{"formula": "TaNbBr5Cl3", "sg": "P1", "xc": "r2SCANh", "remark": "doubtful: it includes the strain energy of another functional's geometry", "mixing energy relative to Nb2Br5Cl3 and Ta2Br5Cl3 in the Cm structure [meV per atom]": -3.892}